amorphous phase of In-Ga-Zn-O with 1:2:1 cation stoichiometry, O atom (bonded to 1 In and 2 Ga; 2.17 Å from the defect) at interstitial H (charge -1; as H on metal; nearest metals In at 1.7 Å, Ga at 2.5 Å, Ga at 3.1 Å, Ga at 3.1 Å and In at 3.2 Å) by DFT-r2SCAN (remark: not checked against measurements; a learned potential made the glass; usually not the lowest form at this charge; without the cell's charged background, about 0.2 eV higher per unit of positive charge; with the core hole its sign may differ) → initial-state ΔBE(O 1s) vs. the O mean in the defect-free film -0.16 eV, ΔEB(O 1s, initial state) with respect to the same site in the defect-free cell -0.44 eV
SiO2 on Si(110), O atom (bonded to 1 Si at 1.60 Å and 1 P at 1.61 Å with an angle of 146°; bonded to the added P; 2.9 Å into the amorphous SiO2 from the interface) at a Si dangling bond (backed by three O) with P in place of the Si (charge 0; 4.3 Å into the amorphous SiO2 from the interface) in a stack by r2SCAN ΔSCF on HSE06 geometries (remark: atoms' shifts narrowly missed their lab check; one small model of the interface) → EB − ⟨EB⟩ for O 1s (average taken inside the amorphous SiO2 without the defect) -0.07 eV
α-MoB, J ⟂ [100] within the (001) surface plane, single crystal, Fuchs-Sondheimer-type diffuse surfaces with p = 0 by r2SCAN + a Boltzmann size-effect model (remark: not checked against measurements; its bulk resistivity comes from a calculation that missed its lab check) → resistivity at 295 K for a film thickness of 5 nm 19.0 uOhm cm, resistivity at 295 K for a film thickness of 10 nm 15.6 uOhm cm, resistivity at 295 K for a film thickness of 20 nm 13.7 uOhm cm
reaction Ti(N(CH3)2)2Cl2* → Ti(CH3NCH2)(N(CH3)2)Cl2* + H* on Si-terminated C54-TiSi2(111) precovered with 17.6 Ti per nm², slab cell with a surface area of 1.36 nm² by RPBE//rev-vdW-DF2 → saddle-point energy with respect to the gaseous reactant -1.54 eV, transition-state destabilisation relative to the clean surface, both energies referenced to the gas (positive = less stable) -3.05 eV
bare (100)-oriented germanium surface with asymmetric dimers in a primitive (2×2) pattern, C atom (in CH3O; bonded to 3 H and O) of the adsorbed product of the step MeOH → OMe* + H* (MeOH dissociates at a bond to H), adsorbed at an areal density of 0.78/nm² by r2SCAN ΔSCF on r2SCAN+rVV10 geometries (remark: not checked against measurements; the product may have lower forms) → C 1s core-level shift (CLS) with respect to carbon bonded to 3 H and one O in the free methanol molecule -1.88 eV, initial-state part of the C 1s shift (relative to C bonded to 3 H and O in gaseous MeOH) 0.37 eV, final-state (screening) part of the C 1s shift (relative to C bonded to 3 H and O in gaseous MeOH) -2.25 eV
elementary step SiHBr3* + * → SiBr3* + H* on Mo5Si3(110) with Si termination by optB88-vdW//rev-vdW-DF2 (remark: not checked against measurements) → energy of reaction with all species adsorbed separately -1.25 eV
wurtzite BeO (P63mc), interstitial B, charge +3, no free-carrier scattering, 1e20 defects/cm³, averaged over directions by r2SCAN + T-matrix and Boltzmann transport (remark: this method missed its lab check on dopants that give free carriers; the defect's scattering is probably a little low) → phonon thermal conductivity at 300 K with mean free paths limited to 20 nm by boundary scattering 37.4 W/m-K, phonon thermal conductivity at 300 K with mean free paths limited to 100 nm by boundary scattering 71.3 W/m-K, phonon thermal conductivity at 300 K with mean free paths limited to 1000 nm by boundary scattering 110 W/m-K
C (#227), Mg_{C}-S_{C} complex, +1 charge state, S = 1/2, near-C3v symmetry by PBEsol on HSE06 geometries → N↑ − N↓ summed over all C atoms 0.84 electrons, N↑ − N↓ summed over all Mg atoms 0.05 electrons, N↑ − N↓ summed over all S atoms 0.11 electrons
wurtzite AlN (P63mc), Ge on Al's site next to Ti on Al's site, charge -2, atom: N with 3 Al at 1.79 to 1.98 Å and 1 Ti at 1.89 Å, 1.9 Å from the defect by r2SCAN ΔSCF (remark: such values missed their lab check) → N 1s core-level binding energy shift from the defect-free crystal -2.47 eV, initial-state component of the nitrogen 1s XPS chemical shift, referenced to the defect-free host -2.13 eV, final-state contribution to the N 1s core-level shift relative to the perfect crystal -0.34 eV
the second transition state in the aqueous cleavage of the Hf-N bond of Hf(OH)3-NH2 (a cluster model of the oxidised surface of a nitride of Hf) by HF, 3 further explicit waters, etchant at 1 mol/L, a path on which the metal first binds the new group; at this point: Hf-N breaks by B3LYP-D4/C-PCM → imaginary frequency magnitude 197 1/cm
RhSi (#62), random substitution of rhodium by nitrogen, 12% of Rh sites, equivalent to 6.0 per 100 total lattice sites by DFT-PBEsol (remark: many defects may have changed form on relaxing) → atomic RMSD from ideal lattice sites 0.32 angstrom, greatest principal strain in any simulation cell with respect to the perfect crystal of equal volume, uncertain by ≤2 points 0.3 %
Zr diffusion along the Σ7 (21-30)[0001] symmetric tilt grain boundary in hcp Ru by DFT-r2SCAN (remark: this method missed its lab check) → energy of substitutional Zr relative to the lowest-energy Zr configuration there 0.00 eV, energy of the Zr–vacancy complex on Ru sites above the most stable Zr configuration there 1.12 eV, E(Zr interstitial or interstitialcy) − E(most stable Zr state there) 0.92 eV